Crystal, Space group, Case, Theory, Remark, Result
Sc2IrCu, "P4/mmm, no. 123", "neutral iridium antisite on the copper site (IrCu), pure-element reservoirs, 32-atom supercell", HSE, doubtful: it includes the strain energy of another functional's geometry, formation energy -1.98 eV
Ba2LaO3, -, "(001) thin film, ca. 12 Å thick, in the ordered crystal's own setting, outermost Ba sites occupied by Ca", GGA-PBEsol, -, mean distance to the nearest neighbour 2.392 Å; height between the outermost atoms 8.984 Å; distance from a replaced site to the nearest atom of the rest of the film 2.260 Å
ZrCuAl, P31m, -, GGA-PBEsol, -, density of states within about 0.4 eV of the Fermi level 0.527 states/eV per atom
Ti4CSb2P, "P-3m1, no. 164", -, LDA, -, density of states within about 0.4 eV of the Fermi level 0.637 states/eV per atom
RuPt4Pd3(1 0 0), "I4/mmm, no. 139", 3.9 Å thick film, GGA-PBEsol, -, density of states within about 0.2 eV of the Fermi level 1.701 states/eV per atom
V4Rh4Co, I4/mmm, "Cu substituting for Rh, 1 in 12", SG4, -, density of states within about 0.4 eV of the Fermi level 1.115 states/eV per atom
YPdAs(1 0 0), "Pnma, no. 62", 10.4 Å thick film, rev-vdW-DF2, -, work function 2.69 eV
NbS, "P-3m1, no. 164", "vanadium on the niobium site, substitution level 1/18", r2SCAN+SOC, -, substitution energy 0.31 eV
HfV3Al2C2, "P3m1, no. 156", "molybdenum on the vanadium site (Mo_V) (site 3 of 3), substitution level 1/12", r²SCAN, -, lattice constant a 2.989 Å; lattice constant c 13.48 Å; mean distance from the doped site to its 3 nearest neighbours 2.102 Å; change in volume per atom 0.611 %
SrPdTe, "P-6m2, no. 187", -, GGA-PBEsol, -, density of states within about 0.4 eV of the Fermi level 0.177 states/eV per atom
Sc4InSnC2(11-20), "P-6m2, no. 187", 6.6 Å thick film, HSE, -, calculated band gap 0.00 eV
PtAg3(1 0 0), "I4/mmm, no. 139", 8.1 Å thick film, r²SCAN, -, calculated band gap 0.00 eV
BaRuIrAs2, -, "(100) thin film, approx. thickness 8 Å, Rh instead of the outermost Ru", HSEsol, -, density of states within about 0.2 eV of the Fermi level 0.420 states/eV per atom
Hf2Nb2VC5, "R3m, no. 160", "molybdenum on the vanadium site (Mo_V), substitution level 1/4", HSE12, doubtful: the cell isn't fully relaxed, density of states within about 0.4 eV of the Fermi level 0.193 states/eV per atom
Ti3InN, C2/m, "(100) surface, 4.4 Å film", PET-OMAD-S (machine-learned potential), -, surface energy 1.58 J/m²
IrRhCoNi(11-20), "R3m, no. 160", 3.9 Å thick film, HSE, -, net magnetic moment 1.07 μB per atom